{"formula": "Zr3C2S", "sg": "P6_3/mmc", "case": "Si replacing C (Si_C), 1/16 substitution", "xc": "LDA", "density of states within about 0.4 eV of the Fermi level [states/eV per atom]": 0.225}
{"formula": "MoZrN2", "sg": "R-3", "case": "neutral Zr vacancy (V_Zr) (site 2 of 2), simulation box of 48 atoms", "xc": "r²SCAN", "density of states within about 0.4 eV of the Fermi level [states/eV per atom]": 0.339}
{"formula": "ZrPd14Au", "sg": "P4/mmm", "case": "neutral Pd vacancy (site 2 of 5), 32-atom cell", "xc": "r²SCAN", "density of states within about 0.4 eV of the Fermi level [states/eV per atom]": 1.107}
{"formula": "Cu2Pt7", "sg": "P-31m", "case": "Ni replacing Cu (Ni_Cu), 1/6 substitution", "xc": "GGA-PBEsol", "density of states within about 0.4 eV of the Fermi level [states/eV per atom]": 1.187, "spin polarisation near the Fermi level [%]": -6.43, "largest spin moment on one atom [μB]": 0.728}
{"formula": "YbIr2", "sg": "Fd-3m", "case": "neutral Yb vacancy, 24-atom cell", "xc": "HSE", "remark": "doubtful: the average over energy may be far from the value at the Fermi level itself, and can even change the other way", "density of states within about 0.4 eV of the Fermi level [states/eV per atom]": 0.513}
{"formula": "Nb11Ta", "sg": "Immm", "xc": "vdW-DF2", "density of states within about 0.4 eV of the Fermi level [states/eV per atom]": 1.447}
{"formula": "Ag3GaAl2", "sg": "Pmmn", "xc": "mBEEF", "remark": "doubtful", "density of states within about 0.4 eV of the Fermi level [states/eV per atom]": 0.219}
{"formula": "Y5N", "sg": "R-3m", "case": "P substituting for N, 1 in 4", "xc": "HSE03", "density of states within about 0.4 eV of the Fermi level [states/eV per atom]": 1.031}
{"formula": "CuCsF3", "sg": "I4/mcm", "case": "neutral F vacancy (V_F) (6-fold site), simulation box of 30 atoms", "xc": "GGA-PBEsol", "density of states within about 0.4 eV of the Fermi level [states/eV per atom]": 0.257}
{"formula": "SrIn5", "sg": "F-43m", "case": "neutral Sr-on-In antisite (6-fold site), 24-atom cell", "xc": "r2SCAN+rVV10", "density of states within about 0.4 eV of the Fermi level [states/eV per atom]": 0.460}
{"formula": "PtAg5", "sg": "P4/mmm", "case": "neutral Ag vacancy (site 3 of 3), 24-atom cell", "xc": "r²SCAN", "density of states within about 0.4 eV of the Fermi level [states/eV per atom]": 0.356}
{"formula": "ZnRh2Mg2", "sg": "P4/mbm", "case": "neutral antisite Mg on the Zn sublattice (Mg_Zn), simulation box of 40 atoms", "xc": "r2SCAN+SOC", "density of states within about 0.4 eV of the Fermi level [states/eV per atom]": 0.506}
{"formula": "ZrHf3S5Te3", "sg": "P3m1", "xc": "vdW-DF-cx", "density of states within about 0.4 eV of the Fermi level [states/eV per atom]": 0.240}
{"formula": "Nb2IrCo3", "sg": "P63/mmc", "xc": "SG4", "density of states within about 0.4 eV of the Fermi level [states/eV per atom]": 1.314}
{"formula": "Sc5SbTe5", "sg": "P-1", "case": "neutral Te vacancy (V_Te) (site 1 of 3), simulation box of 33 atoms", "xc": "r²SCAN", "density of states within about 0.4 eV of the Fermi level [states/eV per atom]": 0.581}
{"formula": "IrInO4", "sg": "P21/c", "case": "N substituting for O (next to 2 In and 1 Ir), 1 in 16", "xc": "HISS", "density of states within about 0.4 eV of the Fermi level [states/eV per atom]": 0.118}
{"formula": "IrRuTaSc", "sg": "F-43m", "case": "neutral Ta vacancy (V_Ta), simulation box of 32 atoms", "xc": "r²SCAN", "density of states within about 0.4 eV of the Fermi level [states/eV per atom]": 0.620}
{"formula": "Fe2ZrSr3O9", "sg": "P-3m1", "case": "neutral O vacancy (V_O) (next to 1 Fe and 1 Zr), simulation box of 45 atoms", "xc": "HSE", "density of states within about 0.4 eV of the Fermi level [states/eV per atom]": 0.018, "net spin moment of the cell [μB]": 26, "largest spin moment on one atom [μB]": 3.997}
{"formula": "V4W3Mn", "sg": "P4/mmm", "xc": "GGA-PBEsol", "density of states within about 0.4 eV of the Fermi level [states/eV per atom]": 0.674}
{"formula": "NiPd2Ge4", "sg": "C2/m", "xc": "GGA-PBEsol", "density of states within about 0.4 eV of the Fermi level [states/eV per atom]": 0.402}
{"formula": "FePt4Ni3", "sg": "I4/mmm", "case": "neutral Fe vacancy, 32-atom cell", "xc": "SOGGA", "density of states within about 0.4 eV of the Fermi level [states/eV per atom]": 1.270, "spin polarisation near the Fermi level [%]": -29.71, "net spin moment of the cell [μB]": 23.81, "largest spin moment on one atom [μB]": 3.118}
{"formula": "BiTi4Sb3", "sg": "R3", "xc": "HSE12s", "density of states within about 0.4 eV of the Fermi level [states/eV per atom]": 0.452, "energy of mixing from TiBi and TiSb in the P213 structure [meV/atom]": 5.520}
{"formula": "W3TaS3Se5", "sg": "Cm", "xc": "rVV10", "density of states within about 0.4 eV of the Fermi level [states/eV per atom]": 0.330}
{"formula": "NbSi3C4", "sg": "Pm", "case": "neutral F interstitial (F_i), simulation box of 32 atoms", "xc": "r²SCAN", "density of states within about 0.4 eV of the Fermi level [states/eV per atom]": 0.161}